DFT results

When Ga_Si point defect close to the interface of amorphous SiO2 on amorphous InGaZnO4 (interface 2, depth 5.7 Å into a-SiO2, 4 oxygen neighbors) is calculated with TASK (remark: one site in one model; a metastable level in HSE06; involves a charge at which the stack's own anions bond to each other; the same calculation in HSE06 missed its lab check), the +1/0 trap level above the valence band edge of amorphous InGaZnO4 is 0.23 eV.
When an O vacancy with added S near the interface of amorphous Al2O3 on amorphous InGaZnO4 (5.1 Å into the amorphous Al2O3 from interface 1) is calculated with HSE (remark: one site in one model; the passivant doesn't stay bonded at the defect; the defect moves or rebonds away from this site; includes a wider rearrangement of the stack; an unsure charge correction; this method missed its lab check), the +6/+4 trap level above the valence band edge of amorphous InGaZnO4 is 1.24 eV.